Q: What does one-shot HSE06 on r²SCAN+rVV10 orbitals and geometries give for a free-standing (100) film of 6 cation layers cut from β (C2/m) Ga2O3 (indexed on a 12.2 × 3.0 × 5.8 Å cell, 2×1 cell, bare, doped with 1 Sn for Ga and 1 N for O per 35 Å² cell, dopants in the second cation layer) (remark: the same calculation in r2SCAN+rVV10 missed its lab check)?
A: The segregation energy from the film's middle (negative if favorable) is -0.098 eV per Sn.